First-principles data

## a-InGaZnO (In:Ga:Zn = 1:2:1), Ga atom (bonded to 4 O; to 5 O without the defect; 2.30 Å from the defect) at an O vacancy (charge +2; the missing O was bonded to 2 Ga and 1 Zn; nearest metals Zn at 2.1 Å, Ga at 2.3 Å, Ga at 2.9 Å, Ga at 3.0 Å and Zn at 3.7 Å)
LAK on r2SCAN geometries results
remark: such values missed their lab check; a learned potential made the glass
NQCC C_Q for Ga-71: 19.9 MHz

## decomposition of Al(CH3)3* to Al(CH3)2* + CH3* on Cp-covered Al/Ni-terminated NiAl(110) at 3.7 Cp/nm², supercell area of 1.64 nm²
RPBE//rev-vdW-DF2 results
remark: this method puts whole depositions too far uphill; it may split as it lands; an adsorbed state may be short-lived
reaction energy E_rxn, non-interacting separate adsorbates: 0.98 eV

## ZnF2(110), reaction Zn* + 2 F* + 2 PMe3(g) → Zn vacancy + ZnF2(PMe3)2(g) at a top Zn atom (originally bonded to 5 F), 1.65 nm² supercell
HSE06-D3(BJ)//r2SCAN+rVV10 results
remark: not checked against measurements
energy of the overall reaction per atom removed: 1.63 eV

## CHOH(ads) on Rh(111) with an initial acetylacetonate coverage of 1.3 per nm², 1.57 nm² cell, acac: acetylacetonate
rev-vdW-DF2 results
remark: this method missed its lab check on clean surfaces
formation energy (gas-phase references: CH4, H2O, H2): 0.93 eV